First-principles data

Compound  System  Theory  Remark  Result
amorphous Ir45Ta55 with one Ir atom replaced by Zr  averaged over the different sites  DFT-r2SCAN  a learned potential made the glass  Bader charge of Zr 1.36 e; volume enclosed by the zero-flux surfaces around Zr 12.9 Å^3; magnetic moment of Zr 0 μB; nearest-neighbor distance of Zr 2.61 Å
hydrogen interstitial (H_i) in the vicinity of the monolayer MoS2/a-Al2O3 interface  6.5 Å into the amorphous Al2O3 from interface 1, bonded to 1 O at charge +1, bonded to 2 Al at charge -1, Fermi level at the VBM of monolayer MoS2, against H2 molecules  r2SCAN+rVV10  one site in one model; not checked against measurements  ΔHf (q = +1) -1.50 eV